DFT results

| Formula | Case | Theory | Result |
|---|---|---|---|
| gaseous Rh(SiH3)(CO)2⁺ | cation of: dicarbonyl(silyl)rhodium | ωB97M-V//ωB97X-D3(BJ) | multiplicity of the electronic ground state 2 |
| gaseous Ni(tmeda)(CH3O)Cl | tmeda: tetramethylethylenediamine | ωB97M-V//ωB97X-D3(BJ) | ground-state spin multiplicity (2S+1) 3 |